DFT results

| Crystal | Symmetry | Theory | E_f [eV atom⁻¹] |
|---|---|---|---|
| LaPdAg | P-62m | DFT-r2SCAN | -0.62 |